{"compound": "3C-SiC", "space_group": "No. 216", "system": "substitutional K on the C site (K_{C})", "method": "DFT-HSE06", "remark": "a less sure level", "emission FWHM at room temperature for hole capture in charge state +2 [eV]": 0.32}
{"compound": "a-SiO₂ with a surface OH coverage of 4.1 per nm²", "system": "reaction [C5H13O2Si]* + Ru(PhEt)(Et-chd) → [C5H13O2Si]Ru(PhEt)* + Et-chd (Ru(PhEt)(Et-chd) = (1-ethyl-1,4-cyclohexadiene)(ethylbenzene)ruthenium) at a full inhibitor layer of trimethoxy(propyl)silane (bound by Si(nPr)(OMe)3 + H* → SiC5H13O2* + CH4O; 2.8 per nm²), lateral cell area 1.45 nm², under 10 Pa of gas", "method": "transition-state theory on rev-vdW-DF2//r2SCAN+rVV10", "remark": "not checked against measurements; crowded by its periodic images; from a constrained structure, not a true saddle; one patch of a glass that a learned potential made; the constraint may raise the top; the slab has a lower form; the true top may be higher; with estimated vibrations", "Arrhenius Ea of the reaction from the adsorbed state at 250 °C [eV]": 3.10, "base-10 logarithm of the unimolecular rate constant from the adsorbed state in s⁻¹ at 250 °C": -16.8}
{"compound": "bixbyite In₂O₃", "space_group": "No. 206", "system": "complex of an O vacancy and substitutional Mg on the In site (V_{O}–Mg_{In}), ground-state structure at each charge state q", "method": "HSEsol", "remark": "the supercell may bias an open shell's anisotropy; not checked against measurements", "biaxial strain coefficient of the defect formation energy ((001) plane, tensile positive), lowest value over all orientations, charge state +2, Fermi energy at the valence-band edge [meV/%]": -17, "maximum dE_f/dε over defect orientations for biaxial tensile strain in the (001) plane, q = +2, EF at the VBM [meV/%]": 77, "dE_f/dε for uniaxial stress ∥ [110] (ε > 0 in tension, q = +2, EF = E_VBM, min. over orientations) [meV/%]": -28, "maximum strain derivative of the defect formation energy over orientations, uniaxial tension along [110], charge state +2, Fermi level at the VBM [meV/%]": 58}
{"compound": "gas-phase reaction OsO3 → OsO2 + O", "method": "a collision-limit estimate on r2SCAN-D4//PBE0-D3(BJ)", "remark": "not checked against measurements", "common logarithm of an upper bound on the high-pressure-limit rate constant in s⁻¹ at 200 °C": -49.6, "common logarithm of an upper bound on the high-pressure-limit rate constant in s⁻¹ at 300 °C": -37.8, "common logarithm of an upper bound on the high-pressure-limit rate constant in s⁻¹ at 400 °C": -29.5}
{"compound": "c-BN", "system": "Cu on B's site, in its lowest form at each charge", "method": "DFT-r2SCAN", "remark": "not checked against measurements", "relaxation volume at charge -2, Fermi level at the top of the valence band [Å³]": 10.2, "ΔV_rel (q = -2, EF = EC) [Å³]": 9.2, "dΔE_f/dε for (001) in-plane biaxial strain (positive in tension), q = -2, εF = 0 at the VBM [meV/%]": -394, "formation energy change per unit tensile strain under [110] uniaxial stress, q = -2, EF at the valence band maximum [meV/%]": -198}
{"compound": "interfacial O in the Ir(111)/Si₃N₄(0001) coincidence interface (beta polymorph of Si₃N₄)", "system": "Γ = 1/1.60 atoms/nm², 25:3 interface supercell, twisted by 30°, Si₃N₄ lattice strained 3.2% and 3.2%", "method": "RPBE", "remark": "the same calculation in r2SCAN missed its lab check; an idealized interface, with no sites tried inside the Si3N4; includes a transfer of charge that parted faces wouldn't have", "ΔW_sep per solute atom (Rice-Wang), solute on the Si₃N₄ fracture surface, negative for embrittlement [eV]": 0.64}
{"compound": "Hf₀.₂₅Zr₀.₇₅O₂, tetragonal, S.G. P42/nmc, 6.25% of cation sites occupied by Ce", "system": "zero stress, one Zr₂₃Hf₇Ce₂O₆₄ special quasirandom structure (SQS)", "method": "DFT-r2SCAN", "remark": "the same calculation in r2SCAN+rVV10 missed its lab check", "energy relative to the polar orthorhombic Pca2_1 phase [meV per formula unit]": 32.0}
{"compound": "gaseous SiMe3", "system": "name: trimethylsilyl radical", "method": "r2SCAN-D4//ωB97X-D3(BJ)", "remark": "not checked against measurements", "IE_v [eV]": 7.34, "adiabatic ionisation energy [eV]": 6.29, "VEA [eV]": 0.13, "anion vertical electron detachment energy (VEDE) [eV]": 1.22}
{"compound": "aqueous oxidation of the Si-H bond of Si(OSiH3)2(SiH3)-H (a cluster model of silicon's native oxide) by peracetic acid", "system": "3 extra explicit H2O, [etchant] = 1 M, multistep oxidation pathway", "method": "ωB97M-V/C-PCM//B3LYP-D4", "remark": "this method missed its lab check; the change with temperature is unreliable", "per-bond log10 TST rate (rate in s⁻¹) for 1 M etchant at T = 80 °C": -5.9}
{"compound": "the gas-phase dissociative ionization e⁻ + GeMe2(NH2) → GeMe2 + NH2⁺ + 2 e⁻", "method": "CCSD(T)//ωB97X-D3(BJ)", "remark": "not checked against measurements; a structure keeps a stray imaginary mode", "Eth (thermochemical, 0 K) [eV]": 13.65}
{"compound": "F adatom, S side, on free-standing monolayer Janus 2H-MoSSe", "method": "DFT-HSE06", "remark": "not checked against measurements", "binding energy of the free neutral atom to the sheet (positive if bound) [eV]": 1.10}
{"compound": "Bi atom inserted into amorphous Al₂O₃", "system": "charge state +2, EF at midgap, averaged over the lowest-energy site of each cell", "method": "DFT-r2SCAN", "remark": "not checked against measurements; a learned potential made the glass", "solution energy with bulk bismuth as the reference state [eV]": 3.32, "solution energy relative to a free bismuth atom [eV]": 1.04}